| formula | symmetry | system | functional | remark | result |
|---|---|---|---|---|---|
| B2 VRu | - | Cr incorporated on the vanadium sublattice, 12.5% Cr | optB86b-vdW | - | density of states within about 0.4 eV of the Fermi level 1.464 states/eV per atom; spin polarisation near the Fermi level 18.65 %; net spin moment of the cell 4.477 μB; largest spin moment on one atom 2.418 μB |
| intermetallic TaW5(100) surface | C2/m | 19.0 Å film | LDA | - | density of states within about 0.2 eV of the Fermi level 0.568 states/eV per atom |
| intermetallic Sc2IrNiPt2 | C2/m | - | BLYP | - | density of states within about 0.4 eV of the Fermi level 0.833 states/eV per atom |
| intermetallic LaNi4Cu | F-43m | Cd incorporated on the Cu sublattice, 1 in 4 | LDA | doubtful: it includes the strain energy of another functional's geometry | substitution energy -0.68 eV |
| MgZn3SeTe3 | Cm | - | r2SCAN | - | hole mass (harmonic mean over directions) 0.329 m_e |
| ordered Sn0.125Si0.875C | R3m | P incorporated on the Si sublattice (site 3 of 7), 14.3% P | r2SCAN | - | lattice constant a 3.144 Å; lattice constant c 61.47 Å; mean distance from the doped site to its 4 nearest neighbours 1.868 Å; change in volume per atom -0.381 % |
| TiMoC (titanium molybdenum carbide) | R3m | Nb incorporated on the Mo sublattice (site 2 of 2), 1 in 8 | r2SCAN | - | lattice constant a 5.981 Å; lattice constant c 14.84 Å; mean distance from the doped site to its 3 nearest neighbours 2.166 Å; change in volume per atom 1.002 % |
| ScInSe2 (scandium indium selenide) | R-3m | - | evGW@r2SCAN | - | calculated band gap 0.61 eV |
| CaPb2Br6 | - | Te substituting for Br (next to 3 Pb) in a sheet, 1 in 18 | LDA | - | ionization energy 6.44 eV |
| trirutile Ta2VO6 | - | Co incorporated on the Ta sublattice, 1 in 8 | r2SCAN-L | not the ground state; doubtful: it includes the strain energy of another functional's geometry | substitution energy 3.61 eV |
| intermetallic V5Al3(100) surface | I-4m2 | 7.4 Å film | PBEsol | - | surface energy 2.40 J/m2 |
| CaNi2SiAs(100) surface | I4mm | 7.9 Å film | r2SCAN | - | work function 4.14 eV |
| intermetallic Au2Cu2Sn | I4mm | Pd incorporated on the Au sublattice (10-fold site), 1 in 10 | PBEsol | - | substitution energy -0.31 eV |
| Zr2MoGe2 | P4/mbm | - | MACE-MPA-0 (machine-learned potential) | - | elastic constant C11 -106.3 GPa; elastic constant C12 446.6 GPa; elastic constant C13 81.70 GPa; elastic constant C33 217.0 GPa; elastic constant C44 104.5 GPa |
| intermetallic Ru7Ni3 | P-6m2 | Co incorporated on the Ru sublattice (site 2 of 4), 4.76% Co | PBEsol | - | density of states within about 0.4 eV of the Fermi level 1.175 states/eV per atom; spin polarisation near the Fermi level -15.79 %; net spin moment of the cell 3.393 μB; largest spin moment on one atom 0.554 μB |
| intermetallic Cr2Pd6Ni(010) surface | Fmmm | 11.1 Å film | PBEsol | not the ground state | net magnetic moment 0.56 μB/atom |